{"compound": "Ta2Re3W2", "space_group": "Cm", "method": "HISS+SOC", "calculated band gap [eV]": 0.0}
{"compound": "Pt4Pd4Rh", "space_group": "Cm", "method": "HSE06", "calculated band gap [eV]": 0.0}